Computed values

wurtzite GaN (space group P63mc, no. 186), (V_Ga + B_Ga) complex, charge -1, spin 1, about C1 symmetry, nucleus: Ga with 4 N at 1.93 to 2.00 Å, 2.0 Å from the atom with the most spin | HSE06 (remark: the isotropic part lacks core polarization) | A_iso(⁶⁹Ga) -47.6 MHz | axial hyperfine coupling constant b of ⁶⁹Ga (with A∥ = a + 2b) 1.50 MHz